Calculated properties

| Crystal | System | Theory | Remark | Result |
|---|---|---|---|---|
| single-atom Ti adsorbate on free-standing puckered GeS monolayer | - | rev-vdW-DF2 | the same atoms are lower as another defect; such values missed their lab check | transition level above valence band (+1/0) 0.67 eV; transition level below conduction band (+1/0) 0.99 eV; transition level relative to the vacuum level (+1/0) -4.49 eV; transition level above valence band (0/-1) 1.83 eV; transition level below conduction band (0/-1) -0.17 eV; transition level relative to the vacuum level (0/-1) -3.33 eV |
| c-Si | pair made of a substitutional B dopant and a substitutional Zn dopant, net magnetization 1 μB (q = 0), 0 μB (q = -1) | HSE06 hybrid DFT | the spin is unsure | transition level above valence band (0/-1) 0.23 eV; transition level below conduction band (0/-1) 0.91 eV |
| bismuth atom replacing chlorine in a free-standing BiOCl monolayer | - | r²SCAN+rVV10 | such values missed their lab check | transition level above valence band (+2/+1) 1.32 eV; transition level below conduction band (+2/+1) 1.87 eV; transition level relative to the vacuum level (+2/+1) -6.39 eV; transition level above valence band (+1/0) 1.88 eV; transition level below conduction band (+1/0) 1.31 eV; transition level relative to the vacuum level (+1/0) -5.83 eV |
| cubic SrTiO3 | Co dopant on a Ti site | G0W0@r²SCAN + r²SCAN relaxation energies | less sure for a partly filled d or f shell; the host's gap is unsure; not converged with the cell's size; not checked against measurements | transition level above valence band (0/-1) 0.94 eV |